First-principles data

tetragonal Hf1 Os2 W7 in P4/mmm
functional: r2SCAN
V/N: 16.0 A^3/atom

orthorhombic Pd1 Rh2 Si1 in Pnma
functional: PBE
magnetic moment per atom: 0.00 μ_B/atom

hexagonal Ca4 Cu3 P5 Zn2 in P6₃/mmc
functional: r2SCAN
electronic part of the relative permittivity at the r²SCAN level: 10.81

cubic Co1 Ge1 Mn1 Pt1 in F4̄3m
functional: r2SCAN
E_form: -0.36 eV/atom

tetragonal As1 Li1 Mn1 in P4/nmm, transition: Néel
functional: r2SCAN fit to orders, Monte Carlo
Néel point from a spin-model fit to magnetic orders: 409 K
experiment: Néel temperature 374 K

rhombohedral Fe1 Mn1 O3 in R3
functional: r2SCAN
largest atomic magnetic moment: 3.89 μ_B
volume magnetization μ0M: 0.24 T
energy change from FM to the most stable non-FM ordering: -199 meV per magnetic atom

monoclinic Ba4 Cu3 Mo1 O12 in C2/m
functional: r2SCAN
largest atomic magnetic moment: 0.94 μ_B
volume magnetization μ0M: 0.00 T
energy change from FM to the most stable non-FM ordering: -18 meV per magnetic atom

double perovskite Sr₂MgReO₆
functional: r2SCAN
density: 6.53 g/cm^3
energy relative to competing phases: -38 meV/atom
cohesive energy Ec: 5.71 eV/atom
total density of states (TDOS) at EF: 0.36 per eV per atom

monoclinic B2 Mo1 Ni2 Ti1 in P2₁/m
functional: r2SCAN
bulk modulus K: 271 GPa

tetragonal cesium tribromocuprate(II) in I4/mmm
functional: HSEsol
calculated min. direct gap: 0.70 eV
density: 4.83 g/cm^3
energy relative to competing phases: 19 meV/atom

monoclinic Bi2 O4 Pb2 Te1 in C2/m
functional: r2SCAN+rVV10
V/N: 20.5 A^3/atom

K2SrSnI6 in C2
functional: r2SCAN
density: 3.60 g/cm^3
cohesive energy Ec: 2.84 eV/atom

orthorhombic dialuminum triselenide in Cmc2₁
functional: HSEsol
calculated min. direct gap: 3.09 eV
density: 4.18 g/cm^3
energy relative to competing phases: 23 meV/atom
experiment: Al2Se3 (wurtzite, P63mc): band gap 3.1 eV (298 K); Al2Se3 (α): density 3.9 g/cm³ (300 K)

rhombohedral Cr1 O2 Rb1 in R3̄m
functional: r2SCAN+rVV10
magnetic moment per atom: 0.00 μ_B/atom

tolbachite (copper dichloride) in C2/m
functional: r2SCAN+rVV10
density: 3.51 g/cm^3
cohesive energy Ec: 3.06 eV/atom
experiment: density 3.44 g/cm³, cohesive energy 2.85 eV per atom (heats of formation)

orthorhombic rubidium tin tribromide in Pnma
functional: r2SCAN
density: 3.98 g/cm^3
energy relative to competing phases: 13 meV/atom
cohesive energy Ec: 2.92 eV/atom

tetragonal Li2 Mn1 O2 in I4/mmm
functional: r2SCAN
magnetic moment per atom: 0.00 μ_B/atom

orthorhombic rubidium hexafluoroniobate(V) in Cmcm
functional: PBE
magnetic moment per atom: 0.00 μ_B/atom

monoclinic K1 Mn1 O2 in C2/m
functional: r2SCAN+rVV10
density: 4.09 g/cm^3
energy relative to competing phases: 18 meV/atom
cohesive energy Ec: 4.54 eV/atom

tetragonal Br9 Cu3 K5 in I4mm
functional: r2SCAN+rVV10
V/N: 29.2 A^3/atom

orthorhombic Co1 H5 La1 in Immm
functional: r2SCAN
V/N: 9.0 A^3/atom

monoclinic Ba1 Br3 Cs1 in C2/m
functional: HSEsol
calculated min. direct gap: 5.26 eV
density: 4.12 g/cm^3
energy relative to competing phases: 29 meV/atom
experiment: Ba1 Br3 Cs1 (phase not stated): density 3.8 g/cm³ (single crystal, Eu-doped)

tetragonal Co4 Ga2 V1 Zr1 in P4/mmm
functional: r2SCAN
E_form: -0.37 eV/atom

trigonal O8 Pb2 Si2 Th1 in P3
functional: r2SCAN
electronic part of the relative permittivity at the r²SCAN level: 3.90